Simulation summary

| Compound | Symmetry | System | Method | Remark | Formation energy from the elements [eV atom⁻¹] |
|---|---|---|---|---|---|
| In8AlGaP6As4 | P1 | - | AM05 | doubtful: it includes the strain energy of another functional's geometry | -0.23 |
| Nb5S8 | C2/m | sheet, 1 layer | PBE+D3(BJ) | - | -1.20 |
| Y2Sc3N5 | C2/m | - | vdW-DF-cx | - | -2.25 |
| SrGaSiH | P3m1 | - | r2SCAN meta-GGA | - | -0.51 |
| SiGe2N4 | P21/m | - | MACE-MPA-0+D3(BJ) (machine-learned potential) | - | -0.56 |
| ordered Cd0.25Zn0.75S0.75Se0.25 | No. 8 | - | MACE-MPA-0+D3(BJ) (machine-learned potential) | - | -0.77 |
| HfTiNbN3 | No. 107 | - | RPBE | doubtful: it includes the strain energy of another functional's geometry | -1.47 |
| InAlO3 | R32 | - | DFT-LDA | - | -2.51 |